formula & space group & case & functional & electronic DOS in a window of about ±0.4 eV centered on the Fermi energy [states/eV per atom] \\
\hline
V$_2$Ru$_3$Ir$_3$ & R$\bar{3}$m & 1/1 superlattice & HSE06 & 0.637 \\